Simulation summary

When a Pca2_1 HfO$_{2}$ (001) slab in vacuum (6 cation layers) (polar axis c, each side gains 2 HCl for every 26 Å² cell, face names follow the film's polarization when cut) is calculated with r2SCAN+rVV10 (remark: not checked against measurements; the film left that phase as it relaxed, and what it became depends on the search), the excess stress per surface in the direction of the 5.01 Å cell edge (positive values tensile) is -11.91 N/m, the excess in-plane normal force per unit width per face perpendicular to the 5.01 Å cell edge (positive in tension) is -2.74 N/m and the unsigned excess shear stress τ per film face along the cell's 5.01 Å side is 0.02 N/m.

When the aqueous conversion of [Zr(NH3)(OH)2(H2O)5]²⁺ (dodecahedral, singlet) to [Zr(NH3)(OH)2(H2O)4]²⁺ (pentagonal bipyramidal, singlet) (balanced with H2O(l)) is calculated with r2SCAN-D4/SMD//B3LYP-D4 with no outer waters (remark: not checked against measurements), the ΔG° at 25 °C is -5.6 kJ mol⁻¹.

When the reaction O-H* + Ru(acac)3 → O-Ru(acac)2* + Hacac (Ru(acac)3 = tris(acetylacetonato)ruthenium) at a full inhibitor layer of (dimethylamino)trimethylsilane (bound by SiMe3(NMe2) + H* → SiC3H9* + C2H7N; 0.7 per nm²) on methyl-functionalized amorphous SiO$_{2}$ (model of SiOCH) with 2.8 Si-CH$_{3}$/nm² and 1.4 OH/nm² (1.45 nm² surface unit cell, gas-phase pressure of 10 Pa) is calculated with transition-state theory on HSE06-D3(BJ)//r2SCAN+rVV10 (remark: not checked against measurements; an unconfirmed saddle; one patch of a glass that a learned potential made; the slab may have a lower form; with estimated vibrations), the log10(k$_{rev}$/s⁻¹) at 250 °C is 12.3 and the log10 of the reaction probability at 250 °C is -15.3.

We ran HSE06 on polar orthorhombic (Pca21) Hf$_{0.5}$Zr$_{0.5}$O$_{2}$ with Er on 12.5% of the cation sites and compensating vacancies on 3.12% of the O sites (fully relaxed (zero stress), one Hf$_{14}$Zr$_{14}$Er$_{4}$O$_{62}$ SQS realization, single ferroelectric domain, Voigt axes 1 ∥ long lattice vector and 3 ∥ P counted from fluorite) (remark: not checked against measurements) and found that its piezoelectric charge coefficient (d31) is 1.4 pm/V, its piezoelectric charge coefficient (d32) is -2.9 pm/V, its piezoelectric charge coefficient (d15) is 3.2 pm/V and its piezoelectric charge coefficient (d24) is 8.8 pm/V.

When an O atom (bonded to 2 In, 1 Ga and 1 Zn at 1.87 to 2.22 Å) in amorphous oxide with a metal composition of In:Ga:Zn = 3:2:1 (no defects, quench #2) is calculated with HSE06 on r2SCAN geometries (remark: such values missed their lab check; a learned potential made the glass), the C_Q(¹⁷O) is -1.41 MHz.

We ran RPBE + transition-state theory with r2SCAN vibrations on LuSi (space group No. 63) (Lu-rich by 0.2 at.%) (remark: the same calculation in r2SCAN missed its lab check on diffusion in compounds; a lower path may exist) and found that its Arrhenius activation energy of the a-axis net-transport diffusion coefficient (not the tracer one) of Si at 300 °C is 3.12 eV, its log₁₀ of the a-axis Si diffusivity for net mass transport (not the tracer diffusivity) in cm²/s at 100 °C is -45.0, its log₁₀ of the a-axis Si diffusivity for net mass transport (not the tracer diffusivity) in cm²/s at 300 °C is -30.1 and its log₁₀ of the a-axis Si diffusivity for net mass transport (not the tracer diffusivity) in cm²/s at 400 °C is -26.1.

When the gas-phase ion-pair formation e⁻ + SiH(OMe)3 → Si(OMe)3⁺ + H⁻ + e⁻ is calculated with B2GP-PLYP-D3(BJ)//ωB97X-D3(BJ) (remark: not checked against measurements), the thermochemical threshold E$_{th}$(0 K) is 9.51 eV.

When the reaction In(CH3)3(g) → In(CH3)2* + CH3* (dissociative adsorption) at two atoms of one trimer (bare As and bare As) on clean GaAs (111)B substrate with the (2×2) surface structure (A = 1.66 nm² per surface cell) is calculated with transition-state theory on rev-vdW-DF2//r2SCAN+rVV10 (remark: r2SCAN+rVV10 missed its lab check on barriers), the log10 of the number of barrier crossings per second per free site from the gas at 1 Torr, 400 °C is -5.2, the log10 of the number of barrier crossings per second per free site from the gas at 1 Torr, 550 °C is -4.1, the log10 of the number of barrier crossings per second per free site from the gas at 1 Torr, 700 °C is -3.3, the log10 of the rate coefficient in s⁻¹ for crossing the barrier out of the adsorbed state at 400 °C is 3.6, the log10 of the rate coefficient in s⁻¹ for crossing the barrier out of the adsorbed state at 550 °C is 5.2 and the log10 of the rate coefficient in s⁻¹ for crossing the barrier out of the adsorbed state at 700 °C is 6.3.

We ran RPBE on O at the Σ5 (210)[001] symmetric tilt grain boundary in bcc Mo (one solute atom per 0.89 nm²) (remark: only its sign in r2SCAN was checked against measurements) and found that its ΔW$_{sep}$ per solute atom (Rice-Wang), as-cleaved solute site, negative for embrittlement is -1.69 eV.

When a Zn atom (bonded to 4 O; 2.60 Å from the defect) at interstitial H (charge +1; as a hydroxyl; nearest metals Zn at 2.6 Å, Zn at 2.6 Å and In at 3.1 Å) in low-density non-crystalline InGaZnO$_{4}$ (mass density 4.75 g/cm³) is calculated with LAK on r2SCAN geometries (remark: such values missed their lab check; a learned potential made the glass; the sign means little, as η is near 1), the C_Q (e²qQ/h) of ⁶⁷Zn is 15.4 MHz.

We ran ωB97M-V//ωB97X-D3(BJ) on the gas-phase dissociation BCl2(OSiMe3)⁺ → BCl2⁺ + OSiMe3 (remark: not checked against measurements) and found that its energy of dissociation at 0 K is 4.05 eV.

When one hydrogen atom captured by a single vacancy in Ru (space group No. 194) (H coordinated by 3 Ru) is calculated with r2SCAN, the minimum H-Ru distance is 1.85 angstrom and the d(H–V_Ru) with the vacancy at the nearest ideal Ru site is 1.15 angstrom.

When H at an interstitial site neighboring substitutional Sn in c-Si (net magnetization 0 μB (q = +1), 1 μB (q = 0), metastable geometry for q = +1) is calculated with DD-r2SCAN + one-dimensional multiphonon theory with HSE06 coupling (remark: one charge is never the lowest (negative U); such values missed their lab check badly, and real capture can be far faster), the σ$_{p}$ (direct multiphonon, 300 K, q = 0) is 1.2e-14 cm².

We ran r2SCAN+rVV10 on the Ruddlesden-Popper phase Ca$_{3}$Hf$_{2}$O$_{7}$ ((001) film at +2% biaxial strain, space group Cmc21, the ideal Ruddlesden-Popper cell's axes a ≤ b) (remark: not checked against measurements) and found that its lattice constant a is 4.083 angstrom, its cell length b is 4.083 angstrom, its lattice parameter c is 19.440 angstrom, its formula-unit volume is 162.04 Å^3 and its avg. ∠M–X–M (X = anion linking MX₆ octahedra) is 148.6 °.

We ran scalar-relativistic r2SCAN on a free pair of neutral arsenic and barium atoms (lowest state found, φ defined by V(r) = (Z_1Z_2e²/4πε_0r)φ(r)) (remark: not checked against measurements) and found that its screening function at an interatomic distance of 0.3 Å is 0.121, its screening function at an interatomic distance of 0.35 Å is 0.0957, its screening function at an interatomic distance of 0.4 Å is 0.0757, its screening function at an interatomic distance of 0.45 Å is 0.0599, its screening function at an interatomic distance of 0.5 Å is 0.0485 and its screening function at an interatomic distance of 0.6 Å is 0.0332.

We ran PBEsol on the band of the symmetric N-H stretch of hydrogen-bonded NH2 bonded to Si (6 modes per cell) on β-Si$_{3}$N$_{4}$(10-10) with surface densities of 4.5 nm⁻² for NH$_{2}$ and 4.5 nm⁻² for NH (in-plane cell area of 1.3 nm²) (remark: such values missed their lab check in r2SCAN+rVV10) and found that its intensity-weighted centroid of the harmonic frequencies is 3260 1/cm.

When Cr single atom + V_Te(top) in free-standing 1H-MoTe$_{2}$ monolayer is calculated with rev-vdW-DF2 on r2SCAN+rVV10 geometries (remark: not checked against measurements; from below, a trap on the path costs more to leave), the out-of-plane diffusion barrier across the sheet from the top side, from the landing site is 2.65 eV and the permeation barrier through the sheet from the lower side, relative to the adsorption site where the atom lands is 0.80 eV.

When Cd at the Zn position in zincite (ZnO) is calculated with HSE06, the only stable charge state is 0.00 e.

We ran PBEsol on r2SCAN+rVV10 geometries on tetragonal Fe-doped PbTiO$_{3}$ with the Fe_Ti–V_O pair sitting at its 180° (100) domain wall (with a and b clamped to SrTiO3, charge +1, defect at (0.5, 0.5, 0.5) and (0, 0.5, 0.5) of the non-polar parent's cell, one defect per 65 Å² of wall) (remark: not checked against measurements; uncorrected for its images' field, which can attract the wall) and found that its binding energy of the defect to the domain wall, positive for attraction is 0.303 eV and its absolute domain-to-domain energy difference of the defect is 0.001 eV.

We ran PBEsol on the Os2Al3-type Ru2Al3(110) / 4 atomic planes of hcp Ru(0001) / Os2Al3-type Ru2Al3(110) junction (listed from the bottom up, matched at 3:15:3 surface cells, strained by up to 2.3%, each crystal's close-packed rows turned from the last one's by 25° then 25°) (remark: the same calculation in r2SCAN missed its lab check; an idealized interface) and found that its ideal work of adhesion between the ruthenium layer and the Ru$_{2}$Al$_{3}$ above it is 4.25 J/m2.

We ran HISS on a near-interface Si dangling-bond defect backed by one N and two C at nitrided SiO$_{2}$ on 4H-SiC(11-20) (0.6 Å into the 4H-SiC from interface 2, total charge +1, reaction: Si-H + H in a bond of the channel → bare Si + H2) (remark: one path at one site in one model; the bonds that change differ from those named; the same calculation in HSE06 missed its lab check) and found that its E$_{TS}$ − E$_{IS}$ is 1.06 eV, its backward barrier is 1.12 eV and its E$_{FS}$ − E$_{IS}$ is -0.07 eV.

When a Ga vacancy defect neighboring Sc at the Ga position in hexagonal GaN (spin state with total moment 1 μB for defect charge -2 and 0 μB for defect charge -3) is calculated with r2SCAN (remark: such barriers missed their lab check, and real ones can be far lower), the electron capture barrier E$_{b}$ (classical, CCD, initial charge state q = -2) is 0.01 eV and the Marcus activation energy for electron capture by the defect in charge state -2 is 0.04 eV.

When the gas-phase reaction Sn(tBu)4 → SnH(tBu)3 + Me2C=CH2 is calculated with transition-state theory on PBE0-D3(BJ) (remark: not checked against measurements), the log10 of the high-pressure-limit rate constant in s⁻¹ at 200 °C is -21.7, the log10 of the high-pressure-limit rate constant in s⁻¹ at 300 °C is -15.4 and the log10 of the high-pressure-limit rate constant in s⁻¹ at 400 °C is -10.9.

When In–N bond cleavage in In(OH)$_{2}$(H$_{2}$O)-NHIn(OH)$_{2}$(H$_{2}$O) (a cluster model of InN) by HF together with H$_{3}$O⁺ in aqueous solution (with 3 extra waters treated explicitly, 1 mol L⁻¹ preassembled etchant, metal first coordinates the incoming group) is calculated with ωB97M-V/C-PCM//B3LYP-D4 (remark: this method missed its lab check; the change with temperature is unreliable; the metal has fewer neighbors than in many solids, so may react far more easily than its film; the metal may hold too few waters; ωB97M-V's barriers on metals are below measured ones; forms with a further bridge, which can be much lower, were left out), the lg(k/s⁻¹) per bond from Eyring theory at 80 °C and c(preassociated etchant) = 1 mol/L is 1.6.